First-principles data

| compound | space group | system | functional | remark | result |
|---|---|---|---|---|---|
| first-order saddle point on the gas-phase protolysis pathway from Ga(C$_{2}$H$_{5}$)$_{3}$ + HCl to Ga(C$_{2}$H$_{5}$)$_{2}$Cl + C$_{2}$H$_{6}$ | - | reaction path with 2S+1 = 1 | ωB97X-D3(BJ) | - | length of the developing hydrogen–carbon bond 1.59 angstrom; MBO(H···C) for the bond being formed 0.22 |
| electron-induced loss of a singly charged chlorine cation from gas-phase RhCl$_{2}$ leaving neutral RhCl and 2 free electrons | - | - | CCSD(T)//ωB97X-D3(BJ) | not checked against measurements | thermodynamic threshold energy at 0 K 16.08 eV |
| PZT 50/50 | R3m | substitutional Mo impurity at the Pb site, lattice site of multiplicity 3 and Wyckoff letter a, bonded to 9 O, bond lengths averaging 2.77 Å | DD-RSH-CAM | - | distance between Mo and its nearest neighbor O in the -1 charge state 2.10 angstrom; distance of the Mo atom from the lattice site, charge -1 1.34 angstrom; distance between Mo and its nearest neighbor O in the -4 charge state 2.12 angstrom; distance of the Mo atom from the lattice site, charge -4 1.40 angstrom |
| the reactant complex of the gas-phase abstraction AlH(CH3)2 + Cl → AlH(CH2)(CH3) + HCl | - | doublet | ωB97X-D3(BJ) | - | entropy with respect to the infinitely separated reactants (298 K, 1 bar) -99.9 J/(mol K); Al–Cl bond length (additional bond between the reactants) 2.12 angstrom; bond order (Mayer) of the additional Al···Cl bonding interaction between the reactants 1.10; Σq_Hirshfeld (atoms of reactant 1) 0.26 e; net spin population (α − β) on the first reactant moiety 0.97 |
| 4H-silicon carbide | - | substitutional P impurity at the Si site, defects of charge +1 on quasi-cubic Si sites of the 4H lattice, mean over crystal directions, ignoring scattering by free carriers | HSE06 (partly with r²SCAN force constants) + T-matrix and Boltzmann transport | the same calculation in r2SCAN missed its lab check on dopants that give free carriers; the defect's scattering is probably a little low | defect concentration at which κ$_{latt}$(300 K) is 10% below its defect-free value 2.8e+20 cm^-3 |
| oxidative addition reaction Ru(C$_{6}$H$_{6}$) + NH$_{3}$ → RuH(C$_{6}$H$_{6}$)(NH$_{2}$) in the gas phase | - | - | ωB97X-V | - | Hirshfeld partial charge on the Ru atom of the first reactant 0.20 e |
| gaseous MoO2ClBr | - | name: bromochlorodioxomolybdenum | ωB97X-D3(BJ) | - | angle subtended at Mo by two O atoms 107 ° |
| interstitial H near the a-HfO$_{2}$/a-Al$_{2}$O$_{3}$ interface | - | 0.8 Å from interface 2 in a-Al$_{2}$O$_{3}$, bonded to 1 O for q = +1 and to 2 Hf for q = -1 | TASK | one site in one model; the H stays a proton, with its electrons on the stack's own atoms; not converged with the cell's size; a charge may be bound only by the small cell; its depth differs with its charge; the same calculation in HSE06 missed its lab check | U_eff (q = 0) -3.52 eV |
| amorphous indium gallium zinc oxide with an atomic ratio of In:Ga:Zn = 4:1:1 | - | 12 Zn atoms, pristine structure from quench run 3 | r²SCAN with semicore states | such values missed their lab check; a learned potential made the glass | average magnitude of the ⁶⁷Zn quadrupole coupling constant C_Q over all Zn atoms 22.4 MHz; average absolute nuclear quadrupole coupling constant (C_Q) of ⁶⁷Zn for the 9 sites with 4-fold oxygen coordination 21.4 MHz; average absolute nuclear quadrupole coupling constant (C_Q) of ⁶⁷Zn for the 3 sites with 5-fold oxygen coordination 25.4 MHz |
| CsCl-type NiAl bicrystal with Mg-for-Al substitution at its Σ5 (310)[001] symmetric tilt boundary | - | areal solute density 1.29 atoms/nm² | r²SCAN | not checked against measurements | most-stable-site segregation energy, bulk NiAl same-site reference, negative when bound -0.38 eV |
| gaseous PH2I | - | name: iodophosphine | ωB97M-V without VV10//ωB97X-D3(BJ) | not checked against measurements | rotationally averaged electronic polarisability in the static limit 9.48 Å^3 |
| amorphous indium gallium zinc oxide with an atomic ratio of In:Ga:Zn = 3:1:2 | - | O atom (bonded to 3 In and 1 Zn at 1.98 to 2.23 Å), pristine structure from quench run 3 | HSE06 on r²SCAN geometries | such values missed their lab check; a learned potential made the glass | ¹⁷O quadrupolar coupling constant C_Q -1.88 MHz |